r2SCAN predicts that zinc diffusion along the coincidence-site-lattice interface between rhodium (111) and nitrogen-terminated TiN(111) (surface cell ratio 16:13, misorientation 13.9°, ε1 = -0.4% and ε2 = -0.4% in TiN) (remark: this method missed its lab check; an idealized interface) has a Zn_Rh–V_Rh pair migration barrier along [-101] of 1.58 eV and a Zn_Rh–V_Rh pair migration barrier along [1-21] of 1.58 eV.